Computed values

According to DFT (PBEsol), the YTaO4(100) surface in P21 (15.3 Å thick) has a conduction band minimum below the vacuum level of 4.0 eV.

At the revPBE level, the ordered Zr0.5Ti0.5O2(010) surface in P21212 (10.3 Å thick) shows a conduction band minimum below the vacuum level of 3.7 eV.

At the rSCAN level, the ordered Sc0.5In0.5N(110) surface in P4/mmm (9.1 Å thick) shows a conduction band minimum below the vacuum level of 3.5 eV.

According to DFT (r2SCAN), the AlBN2(11-20) surface in P3m1 (12.8 Å thick) has a conduction band minimum below the vacuum level of 2.3 eV.

According to DFT (PBEsol), the ordered CuGa0.5Al0.5O2(10-10) surface in P-3m1 (7.6 Å thick) has a conduction band minimum below the vacuum level of 4.1 eV.

At the DFT (PBEsol) level, the GaNbO4(010) surface in Cmmm (6.7 Å thick) shows a conduction band minimum below the vacuum level of 4.4 eV.

According to DFT (PBE), the antifluorite Mg2Pb(110) surface (19.6 Å thick) has a conduction band minimum below the vacuum level of 3.6 eV.

According to DFT-LDA, a 2D sheet of ZrSSe in P3m1 (3 monolayers) (remark: doubtful) has a conduction band minimum below the vacuum level of 5.6 eV.

At the HSE06@PBE level, a 2D sheet of MoSeTe in P3m1 (2 monolayers) (remark: doubtful) shows a conduction band minimum below the vacuum level of 4.4 eV.

According to DFT (PBEsol), the LuAgSe2(001) surface in P212121 (13.4 Å thick) has a conduction band minimum below the vacuum level of 4.8 eV.

At the DFT (PBE) level, the YNbO4(001) surface in P2/c (8.0 Å thick) shows a conduction band minimum below the vacuum level of 3.6 eV.

According to PBE+D4, a 2D sheet of ordered In0.5Ga0.5S (remark: doubtful) has a conduction band minimum below the vacuum level of 4.4 eV.